Calculations on a surface O atom (bonded to H and Si, and to In of the adsorbate; donating an H bond to O; level with the adsorbate-free surface's top heavy atom) beside intact adsorbed InMe3 on α-quartz SiO$_{2}$(10$\bar{1}$0) (vicinal silanol density 7.6 nm⁻²) (coverage 0.76 × 10¹⁴ cm⁻²) with r2SCAN+rVV10 yield a bonded O–H distance of 0.99 Å, a bonded O–Si distance of 1.62 Å, a surface–adsorbate O–In bond length of 2.38 Å and a r(H···O) as hydrogen-bond donor of 1.62 Å.